hydroxylated anatase TiO2(001), with 4.7 terminal OH per nm², reaction O-H* + MoO2Cl2 → O-MoO2Cl* + HCl (first ligand exchange), 1.28 nm² cell / RPBE//r2SCAN+rVV10 (remark: r2SCAN+rVV10 missed its lab check on barriers; a more strongly bound state lies off this path) / energy barrier measured from the adsorbed state 0.61 eV / overall barrier height, largest energy difference between any state and a later, higher one, counting desorption 0.64 eV
GaAl7N8 (Cm), interstitial Co, an ordered alloy / r2SCAN meta-GGA / Q_Bader(Co), q = +3 0.86 e / Q_Bader(Co), q = +1 0.34 e / Q_Bader(Co), q = 0 -0.16 e / Q_Bader(Co), q = -1 -0.56 e
the gas-phase ion-pair formation e⁻ + SbBr2 → SbBr⁺ + Br⁻ + e⁻ / r2SCAN-D4//ωB97X-D3(BJ) (remark: not checked against measurements) / Eth (thermochemical, 0 K) 7.73 eV
Mo(C2H5)F* → Mo(C2H5)* + F* on Mo(110) / r2SCAN+rVV10//rev-vdW-DF2 (remark: the same calculation in rev-vdW-DF2 missed its lab check) / energy barrier for the surface reaction from the adsorbed initial state 0.70 eV
amorphous InGaZnO4 (a-InGaZnO4), Zn atom (with a share of the trapped electrons; neighbours O at 2.01, 2.01 and 2.26 Å; nearest metal Zn at 2.44 Å; 2.42 Å from the defect) at an O vacancy (charge 0; the missing O was bonded to 1 Ga and 2 Zn; nearest metals Zn at 1.8 Å, Zn at 2.4 Å, Ga at 3.5 Å, Zn at 3.6 Å and Zn at 3.6 Å) / LAK on r2SCAN geometries (remark: such values missed their lab check; a learned potential made the glass; it may ionize in a larger cell; includes a lasting rearrangement of the glass) / C_Q(⁶⁷Zn) 23.0 MHz / EFG asymmetry parameter η 0.30
gas-phase dissociative electron attachment e⁻ + Se(tBu)Cl → Se(tBu)⁻ + Cl / ωB97M-V//ωB97X-D3(BJ) (remark: not checked against measurements) / Eth (thermochemical, 0 K) 0.89 eV
amorphous HfO2 surface with OH at an areal density of 6.7 nm⁻², F atom (bonded to Mo, and to Hf of the surface) of intact adsorbed MoF6, adsorbed at a surface density of 0.84 × 10¹⁴ per cm² / r2SCAN+rVV10 (remark: one small patch, and a learned potential made the glass; partly dissociated, with a bond stretched by over 18%; a bond of the surface opens) / F-Mo bond distance 2.24 angstrom / F(adsorbate)-Hf(surface) bond distance 2.09 angstrom / height h above the top non-H atom of the adsorbate-free slab -1.9 angstrom
gaseous SeS, name: selenium monosulfide / B2GP-PLYP-D3(BJ)//ωB97X-D3(BJ) (remark: not checked against measurements) / first vertical ionization energy 9.06 eV / adiabatic ionization energy (AIE) 9.07 eV / EA (vertical) 1.54 eV / first VDE of the corresponding monoanion 1.81 eV
bare Ru(0001) surface, C atom (in C2H6Si; bonded to 3 H and Si, and to Ru of the surface) of the adsorbed product of the step SiMe3* → SiMe2* + Me* (earlier: SiMe3(NMe2) dissociates at its bond to NMe2), adsorbed at a surface density of 0.99 × 10¹⁴ per cm² / PBEsol ΔSCF on r2SCAN+rVV10 geometries (remark: not checked against measurements; the product may have lower forms) / C 1s BE shift from C attached to 3 H and one Si in TMSDMA vapor, after addition of the adsorbate-free substrate's work function -0.87 eV
gaseous bis(bis(trimethylsilyl)amido)germanium (Ge(hmds)2), C atom (bonded to 3 H and Si; one of 12 alike), single molecule in vacuum / r2SCAN ΔSCF on r2SCAN+rVV10 geometries / EB(C 1s) (E_vac = 0, calibrated to one experimental line) 289.36 eV / shift in C 1s core ionisation energy relative to carbon attached to 4 H in CH4 gas -1.49 eV / C 1s XPS shift due to initial-state effects, relative to C with 4 bonded H neighbors in CH4 vapor -0.25 eV / C 1s core-level shift minus its initial-state part, relative to C bonded to 4 H in gas-phase CH4 -1.24 eV
Ti-terminated rock-salt TiN(111) / Al-terminated θ-CuAl2(110) junction, stack order bottom → top, 19:7 coincidence-lattice match, strained by at most 1.4%, twist angle 10° between consecutive crystals' close-packed rows / PBEsol + Landauer transport (remark: the same calculation in r2SCAN missed its lab check on sharp joins of pure metals; an idealized interface; may not be converged) / specific resistance (resistance × area) 2.23 fΩ m² / ⟨R⟩ for electrons incident from the bottom TiN 75.8 % / average reflection probability of electrons arriving from the overlying CuAl2 66.1 % / areal Landauer conductance 0.3184 ×10¹⁵ S/m²
ionization equilibrium ZrF3(OH)(H2O)4 ⇄ H⁺ + ZrF3(OH)2(H2O)⁻ + 2 H2O in aqueous medium / ωB97M-V/SMD//B3LYP-D4 with no outer waters and a literature proton hydration energy (remark: this method missed its lab check; the method's mean absolute error on like measurements is 4.1 log units) / pK_a at 25 °C -0.4 / ΔG°_rxn(25 °C) -2.1 kJ/mol
diamond-cubic Ge (Fd-3m), Y_Ge defect, charge state +1, off-center Y, free-carrier scattering neglected, defect concentration 1×10²⁰ cm⁻³ / HSE06 (partly with r2SCAN force constants) + T-matrix and Boltzmann transport (remark: the same calculation in r2SCAN missed its lab check on dopants that give free carriers; from a small supercell, whose images affect the defect strongly; rough, as an atom is too loosely held to be harmonic) / reduction in lattice thermal conductivity at 300 K 65 % / additional thermal resistivity at 300 K 28 m K/kW
an adlayer of C6H6 on Mo/Si-terminated tetragonal MoSi2(110), 1.61 nm² cell / RPBE//rev-vdW-DF2 (remark: not checked against measurements) / E_ads per adsorbate at 0.6 nm⁻² (average, negative = bound) 0.31 eV / E_ads per adsorbate at 1.2 nm⁻² (average, negative = bound) 0.33 eV / E_ads per adsorbate at 1.9 nm⁻² (average, negative = bound) 0.34 eV / E_ads per adsorbate at 2.5 nm⁻² (average, negative = bound) 0.40 eV / E_ads per adsorbate at 3.1 nm⁻² (average, negative = bound) 0.40 eV / E_ads per adsorbate at 3.7 nm⁻² (average, negative = bound) 0.45 eV
the reactant complex of the gas-phase protolysis MoO2Cl2 + N2H4 → MoO2(NH2NH)Cl + HCl, singlet / PBE0-D3(BJ)//ωB97X-D3(BJ) (remark: not checked against measurements) / 298 K enthalpy referenced to the isolated reactants -83.4 kJ/mol
gaseous fluorotrimethylsilane (SiMe3F), C atom (bonded to 3 H and Si; one of 3 alike), isolated molecule / RPBE ΔSCF on r2SCAN+rVV10 geometries / EB(C 1s) (E_vac = 0, calibrated to one experimental line) 290.10 eV / shift in C 1s core ionisation energy relative to carbon attached to 4 H in CH4 gas -0.74 eV
H-terminated Si0.5Ge0.5(100)-(2×1) with one H per dimer atom, reaction Si-H* + AlMe2(OiPr) → Si-AlMe(OiPr)* + CH4 (ligand exchange on a hydrogen-ended surface), periodic surface cell, 1.22 nm² / HSE06-D3(BJ)//r2SCAN+rVV10 (remark: not checked against measurements; one random arrangement of the alloy) / energy barrier measured from the adsorbed state 1.15 eV / transition-state energy relative to the separated reactants 0.44 eV / activation energy of the reverse reaction starting from the adsorbed products 1.66 eV / overall barrier height, largest energy difference between any state and a later, higher one, counting desorption 1.15 eV
Al3Zr (I4/mmm), Ru on Zr's site, D023 structure / r2SCAN meta-GGA / relaxation volume V_rel calculated with a supercell of 200 lattice sites -9.5 Å³ / separation between the defect atom and its nearest Al neighbour 2.51 angstrom / Ru defect-atom offset from the site center, Δr 0.44 angstrom / Bader charge of the Ru defect atom -2.56 e
polar orthorhombic (Pca21) HfO2 with Nd on 6.25% of the cation sites and compensating vacancies on 1.56% of the O sites, (111) film at -2% biaxial strain, one quasi-random Hf30Nd2O63 cell / r2SCAN+rVV10 (remark: not checked against measurements) / mean static dielectric constant at fixed strain 21.0 / out-of-plane static dielectric constant at fixed strain 22.9 / mean optical dielectric constant 4.70 / κ along the long axis a (static, fixed strain) 18.7 / b-axis static k value at fixed strain 21.8 / static dielectric constant along the polar c axis at fixed strain 22.7
aqueous-phase oxidation of the Ge-H bond in the GeH2(GeH3)-H cluster model of Ge by the HO2⁻ anion, 3 additional explicit water molecules, 1 M etchant, single-step oxidation / ωB97M-V/SMD//B3LYP-D4 (remark: this method missed its lab check; B3LYP-D4 and ωB97M-V disagree, so the saddle may be misplaced; probably too high, as this functional overestimates saddles with a long O-O bond; ωB97M-V's barriers for Ge and SiGe are far above those from measured etch rates) / Gibbs free energy barrier at 25 °C (largest rise from the reactants or any preceding minimum) 139.9 kJ/mol / log10 of the reaction rate per bond in 1/s from the Eyring equation at 25 °C with 1 M etchant -11.7 / log10 of the bimolecular Eyring rate constant per bond (L mol⁻¹ s⁻¹, 25 °C, dilute limit) -11.7
Si atom adsorbed on the Al-terminated RuAl(100) surface / rev-vdW-DF2 (remark: this method missed its lab check) / formation energy relative to SiH4(g) and H2(g) 0.03 eV
diamond cubic Si (Fd-3m), interstitial Cd, net spin 1 μB at charge +1 and 0 μB at charge 0, in a metastable form at charge +1 / HSE06 hybrid DFT (remark: one charge is never the lowest (negative U)) / configuration-coordinate difference ΔQ between the q = +1 and q = 0 equilibrium geometries 14.63 amu^½ Å / maximum atomic displacement between charge states +1 and 0 1.33 angstrom
wurtzite AlN (P63mc), O on N's site, charge -1, O relaxed off the site, no free-carrier scattering, 1e20 defects/cm³ / r2SCAN + T-matrix and Boltzmann transport (remark: this method missed its lab check on dopants that give free carriers; the defect's scattering is probably a little low) / ⟨τph-def⁻¹⟩ at 2 THz 19 ns⁻¹ / ⟨τph-def⁻¹⟩ at 3 THz 120 ns⁻¹ / ⟨τph-def⁻¹⟩ at 4 THz 33 ns⁻¹ / ⟨τph-def⁻¹⟩ at 6 THz 120 ns⁻¹ / ⟨τph-def⁻¹⟩ at 8 THz 110 ns⁻¹ / ⟨τph-def⁻¹⟩ at 12 THz 110 ns⁻¹
a-Al2O3 slab with 7.2 surface OH per nm², reaction Mo(CO)6 → Mo(CO)5* + CO at a full inhibitor layer of butyltrihydroxysilane (bound by Si(nBu)(OH)3 + OH* → SiC4H11O3* + H2O; 3.6 per nm²), less one molecule per cell,, simulation cell cross-section 1.11 nm² / r2SCAN+rVV10 (remark: not checked against measurements; one patch of a glass that a learned potential made; the slab has a lower form) / transition-state energy relative to the separated reactants 1.70 eV / reaction barrier from the adsorbed state 2.42 eV / reaction energy before product desorption, relative to the separated reactants 1.65 eV / reaction energy from the separated reactants to the separated products 1.07 eV